Simulation summary

orthorhombic NiPd₂ (C222₁) by r²SCAN => mean atomic volume 13.8 Å³ per atom
Ba3MgGeAs4 (C2) by HSEsol => calculated minimum vertical gap between the valence and conduction bands 1.16 eV, mass density 4.95 g/cc, decomposition energy ΔEd (compound minus competing phases) 50 meV atom⁻¹
orthorhombic NaAl₃ (Cmcm) by r²SCAN => mass density 2.12 g/cc, cohesion energy 2.90 eV atom⁻¹, DOS at the Fermi level 0.322 per eV per atom
monoclinic Zr₈GeSi₇ (P2₁/m) by r²SCAN => shear modulus G 96 GPa, Young's modulus of elasticity 236 GPa
Cu2Hg2CdBe3Al2Te10 (C2) by DD-RSH-CAM with spin-orbit coupling => calculated energy band gap 1.95 eV
cubic NiCoRh₄O₈ (F4̄3m), (310) surface by r²SCAN => specific surface energy 1.74 J/m²
tetragonal Rb₃Mg₂BrCl₆ (P4/mmm) by HSE06 => calculated minimum vertical gap between the valence and conduction bands 5.84 eV
Au3VTe4 (P-43m) by HSE06 with spin-orbit coupling => calculated energy band gap 0.81 eV
tetragonal BiZnO₂Cl (P4mm) by r²SCAN+D4 => shear modulus G 25 GPa, Young's modulus of elasticity 67 GPa
trigonal Ba₂SrMgTa₂O₉ (P3m1) by HSE06 => calculated energy band gap 4.87 eV
tetragonal Ta₉V₂S₂ (I4/mmm) by r²SCAN => E_f -0.31 eV atom⁻¹
tetragonal hafnium silicon selenide (P4/nmm) by r²SCAN => shear modulus G 45 GPa, Young's modulus of elasticity 105 GPa
triclinic Ag₃Cu₄O₈ (P1̄), (201̄) surface, slab: large by r²SCAN => DFT-r2SCAN adsorption energy of atomic fluorine 0.95 eV
monoclinic Cs₃Ta₆Sn₂Sb₄ (C2/m), (001) surface by r²SCAN+rVV10 => specific surface energy 0.12 J/m²
trigonal Ti₃Ga₂B₄ (P3̄m1) by r²SCAN => mean atomic volume 11.4 Å³ per atom
monoclinic LiMgZnBeScSe₅ (Pm) by r²SCAN => mass density 4.41 g/cc, decomposition energy ΔEd (compound minus competing phases) 51 meV atom⁻¹, cohesion energy 3.86 eV atom⁻¹
CoNi2Se (P4/nmm), elements: metals by r²SCAN => minimum anti-site pair energy 0.21 eV
monoclinic Dy₂MgSiO₆ (P2₁/c) by r²SCAN => E_f -3.49 eV atom⁻¹
trigonal Sc₃O (P3̄m1) by r²SCAN => mean atomic volume 20.3 Å³ per atom
rhombohedral gallium telluride (R3̄m), elements: metals by r²SCAN+rVV10 => minimum anti-site pair energy 3.05 eV
Ga2Al4O9 (P-3c1) by r²SCAN => self-trapping energy of the hole polaron 0.81 eV, ε_STH − ε_VBM 2.27 eV
orthorhombic BaTb₂O₄ (Pnma) by r²SCAN => bulk modulus 124 GPa
TiCuAg2 (Pmmn) by r²SCAN => maximum local magnetic moment 0.69 μB, magnetization 0.00 T, abs((N_↑ − N_↓)/(N_↑ + N_↓)) at EF 0.00 %, magnetic energy difference ΔE = E_other − EFM (lowest-energy other order) -32 meV per magnetic atom
orthorhombic tantalum oxyphosphate (Pnma), (100) surface by r²SCAN => specific surface energy 1.04 J/m²